Q: What does DD-r²SCANH with spin-orbit coupling give for Ag2TeCl6 (P-31m)?
A: The E<sub>g</sub>^dir − E<sub>g</sub> (DD-r2SCANH) is 0.20 eV.